{"formula": "hexagonal copper germanide (CuGe)", "sg": "P6₃/mmc", "xc": "r²SCAN+SOC", "mean density of states in a window of roughly ±0.4 eV centred on EF [states/eV per atom]": 0.312}
{"formula": "Ta3Sn", "sg": "Pm-3n", "case": "Cd substituting for Sn, 25% Cd", "xc": "PBEsol", "mean density of states in a window of roughly ±0.4 eV centred on EF [states/eV per atom]": 1.117}
{"formula": "tetragonal intermetallic TaW₇", "sg": "P4̄m2", "case": "titanium replacing tantalum (Ti_Ta), 1 in every 4 substituted", "xc": "r2SCAN", "mean density of states in a window of roughly ±0.4 eV centred on EF [states/eV per atom]": 0.520}
{"formula": "tetragonal magnesium scandium indium nitride (MgSc₂InN)", "sg": "P4/mmm", "case": "neutral indium vacancy (V_In), 30-atom supercell", "xc": "WC", "mean density of states in a window of roughly ±0.4 eV centred on EF [states/eV per atom]": 0.395}
{"formula": "hexagonal BiTi₄N₂S", "sg": "P6̄m2", "xc": "LDA", "mean density of states in a window of roughly ±0.4 eV centred on EF [states/eV per atom]": 0.529}
{"formula": "TaIr", "sg": "Pmma", "case": "Nb substituting for Ta (site 2 of 2), 4.17% Nb", "xc": "mBEEF", "remark": "doubtful: the cells may differ in a second way, such as a distortion that only some of them made, so their differences needn't come from the stated change", "mean density of states in a window of roughly ±0.4 eV centred on EF [states/eV per atom]": 0.635}
{"formula": "D019 WIr3", "sg": "P63/mmc", "xc": "PBEsol", "mean density of states in a window of roughly ±0.4 eV centred on EF [states/eV per atom]": 0.563, "modulus of rigidity (Hill average) [GPa]": 217.8, "modulus of elasticity (Hill average) [GPa]": 550.2, "elastic constant C11 [GPa]": 691.0, "elastic constant C12 [GPa]": 222.7, "elastic constant C13 [GPa]": 228.8}
{"formula": "triclinic calcium platinum antimonide (CaPt₅Sb)", "sg": "P1̄", "xc": "HSE06", "mean density of states in a window of roughly ±0.4 eV centred on EF [states/eV per atom]": 0.481}